DFT results

According to AM05, In3GaP4 (indium gallium phosphide) in P-43m, #215 has an energy of mixing from GaP and InP in the F-43m structure of 16.75 meV/atom.